First-principles data

We ran DFT (r2SCAN) on IrGe (Pnma, #62) and found that its density of states within about 0.4 eV of the Fermi energy is 0.486 states/eV per atom.
When A15 V3Ga is calculated with AM05 (remark: doubtful: it includes the strain energy of another functional's geometry), the enthalpy of formation is -0.22 eV/atom.
We ran DFT (PBEsol) on TaVCo2Ni2Si6 (Pm) (1 + 1 superlattice) and found that its enthalpy of formation is -0.51 eV/atom.
When NaLiCa2Cl6 (R3) (2 + 2 superlattice) is calculated with DFT (r2SCAN), the volume is 24.7 Å³/atom.
We ran DFT (r2SCAN) on ordered InAs0.5P0.5 (P4/mmm, #123) (1:1 superlattice) and found that its bulk elastic modulus is 77 GPa.
When BaWNiAs2 (I-4m2, #119) is calculated with DFT (PBEsol) (remark: doubtful), the density of states within about 0.4 eV of the Fermi energy is 0.712 states/eV per atom.
We ran PET-OMat-S (machine-learned potential) on V3Mo3RhGa (R-3, #148) (2:2 superlattice) and found that its volume is 14.5 Å³/atom.
We ran hybrid DFT (HSE06) on LaCuSi (P63/mmc, #194) and found that its theoretical energy band gap is 0.00 eV.